Crystal, Functional, Remark, Result, expt.
P6/mmm YCu5(0001) on P-4m2 InGaAs2(001) [zincblende (100)], r²SCAN+rVV10, this method failed a lab check: work of separation, work of separation 1.85 J/m², -
cubic Ba2MgWO6(100) covered by cubic KMgF3(100), r²SCAN+rVV10, -, work of separation 2.00 J/m²; shortest distance across 1.94 Å; interface dipole 1.08 eV, -
Co3Mg/HfO2 stack, r2SCAN, a learned potential made the glass; this method failed a lab check: effective work function on HfO₂, effective work function 3.556 eV, -
rhombohedral MgAl2Se4(0001) covered by trigonal NiTe2(0001), r²SCAN+rVV10, this method failed a lab check: work of separation, work of separation 0.27 J/m², -
cubic CdS(110) grown on cubic Ge(110), r²SCAN+rVV10 with HSE06 band edges, -, valence offset (film less substrate) -1.90 eV, the interface of Ge with CdS: valence band offset 1.75 eV (in size)
monoclinic Te2O5(001) grown on orthorhombic In4Te3(100), r²SCAN+rVV10 with HSE06 band edges, -, valence offset (film less substrate) -2.32 eV; conduction offset (film less substrate) 0.55 eV, -
Ti3Cu4/Ga2AsP(110) interface, r²SCAN with HSE06 band edges, this method failed its lab check, electron barrier 1.00 eV; hole barrier 0.81 eV, -
Pt/GaN(000-1) interface, r2SCAN, -, interface energy -0.03 J/m², -